Calculated properties

a TiN/InAs(100) Schottky contact was studied in r2SCAN, where its interface energy per unit area equals 1.71 J m⁻². Fddd Ag2SO4(111) on Fm-3m MgO(100) was studied in r2SCAN+rVV10, where its ideal work of separation (W_sep) equals 0.71 J m⁻², its shortest interatomic distance across the interface equals 2.13 Å and its interfacial dipole equals 0.37 eV. Within r2SCAN+rVV10, Zr3GeO8(001) (I-42m) on TiC(100) (Fm-3m) (remark: an idealized interface; this method failed its lab check) is found to have an ion-clamped inverse interfacial capacitance Ci⁻¹ of 1.2 m²/F and a clamped-ion EOT penalty of 0.4 Å. Within r2SCAN with HSE06 band edges, a TaRh3/InAs(110) Schottky contact (remark: this method failed its lab check) is found to have an electron barrier height of -0.26 eV and a hole barrier height of 0.51 eV. CaMg2 on AlN(0001) was studied in r2SCAN with HSE06 band edges (remark: this method failed its lab check), where its electron barrier height equals 2.35 eV and its hole barrier height equals 3.26 eV. monolayer WSSe (S side down) on a Tl(0001) electrode was studied in r2SCAN+rVV10, where its unrelaxed work of adhesion equals 0.451 J m⁻², its interfacial spacing equals 3.145 Å, its contact work function equals 3.544 eV and its change in vacuum level upon adsorption of the 2D material equals 0.031 eV. the Co3Hf/HfO2 interface was studied in r2SCAN (remark: a learned potential made the glass; this method failed a lab check: effective work function on HfO₂), where its effective metal work function equals 3.815 eV. a Ti6O(0001) (P-31c)/InGaSb2(100) (P-4m2) [zincblende (110)] Schottky contact was studied in r2SCAN+rVV10 with HSE06 band edges (remark: this method failed a lab check: a barrier's change between two metals on one substrate), where its electron barrier height equals -0.23 eV and its hole barrier height equals 0.34 eV. a Pt7Cu/Ge(100) Schottky contact was studied in r2SCAN with HSE06 band edges (remark: this method failed its lab check), where its electron barrier height equals 0.80 eV and its hole barrier height equals -0.15 eV. Within r2SCAN+rVV10, ZrN(100) (Fm-3m) on ZnS(110) (F-43m) is found to have a shortest interatomic distance across the interface of 2.73 Å and an interfacial dipole of -1.88 eV. Within r2SCAN+rVV10, monolayer antimonene on PdTe2 is found to have an unrelaxed work of adhesion of 0.446 J m⁻², an interfacial spacing of 2.74 Å, a contact work function of 4.806 eV and a change in vacuum level upon adsorption of the 2D material of -0.452 eV. Ba0.5Pb0.5TiO3/SrZr0.5Ti0.5O3 on SrZr0.5Ti0.5O3(001) was studied in a dielectric-dependent hybrid + SOC, where its valence band offset Ev(first layer) − Ev(second layer) equals 1.052 eV, its calculated energy gap of the first layer equals 2.604 eV and its calculated energy gap of the second layer equals 4.598 eV. Within r2SCAN+rVV10, monolayer MoTe2 on ZrTe2 is found to have an unrelaxed work of adhesion of 0.271 J m⁻², an interfacial spacing of 3.728 Å, a contact work function of 5.039 eV and a change in vacuum level upon adsorption of the 2D material of -0.167 eV. Within r2SCAN with HSE06 band edges, a Cr3Si/Si(100) Schottky contact, with Pt segregated at the interface (remark: this method failed its lab check) is found to have an electron barrier height of 0.65 eV and a hole barrier height of 0.47 eV. Within r2SCAN+rVV10, Fe(110) (Im-3m) on Ba4As2O(001) (I4/mmm) is found to have a shortest interatomic distance across the interface of 2.59 Å and an interfacial dipole of 2.81 eV. Mg0.1875Zn0.8125O/Mg0.125Cd0.125Zn0.75O on ZnO(10−10) was studied in HSE06 + SOC, where its conduction band offset Ec(second layer) − Ec(first layer) equals -0.348 eV, its calculated energy gap of the first layer equals 2.844 eV and its calculated energy gap of the second layer equals 2.423 eV.